When MnFeSn$_{2}$ [Fm-3m] is calculated with MS1, the enthalpy of formation is 0.22 eV per atom. When K$_{2}$YO$_{6}$I [Fm-3m] is calculated with r2SCAN+rVV10, the enthalpy of formation is -2.07 eV per atom. We ran LDA on ordered Sn$_{0.875}$Ge$_{0.125}$ [I-42m] (remark: doubtful: it includes the strain energy of another functional's geometry) and found that its enthalpy of formation is 0.02 eV per atom. We ran HSE06 on CuSnAsTe [R3m] and found that its enthalpy of formation is -0.18 eV per atom. We ran PBEsol on K$_{4}$Li$_{4}$SeS$_{3}$ [I4mm] and found that its enthalpy of formation is -1.24 eV per atom. When ZrNb [Fd-3m] is calculated with MACE-MPA-0 (machine-learned potential), the enthalpy of formation is 0.10 eV per atom. When Au$_{2}$SiS$_{3}$ [Cmc2$_{1}$] is calculated with SCAN+rVV10, the enthalpy of formation is -0.41 eV per atom. We ran LDA on Ag$_{2}$TeI$_{6}$ [R-3] and found that its enthalpy of formation is -0.50 eV per atom.